DFT results

We ran r²SCAN+U on SrLaMnFeO6 (R3) and found that its density is 6.21 g cm⁻³.
We ran r²SCAN+rVV10 on Y$_3$TiSb$_5$ (P6$_3$/mcm) and found that its density is 6.80 g cm⁻³, its E$_{hull}$ (compound itself excluded from the hull) is 89 meV per atom, its cohesive energy is 4.54 eV atom⁻¹ and its total DOS at the Fermi energy is 0.36 per eV per atom.
When MnGaAsTe (P-4m2) is calculated with r²SCAN, the density is 5.21 g cm⁻³, the E$_{hull}$ (compound itself excluded from the hull) is 251 meV per atom, the cohesive energy is 3.07 eV atom⁻¹ and the total DOS at the Fermi energy is 0.18 per eV per atom.
When BaHf(BO$_3$)$_2$ (R$\bar{3}$) is calculated with GGA-PBE, the density is 5.37 g cm⁻³, the E$_{hull}$ (compound itself excluded from the hull) is 1 meV per atom and the cohesive energy is 6.91 eV atom⁻¹.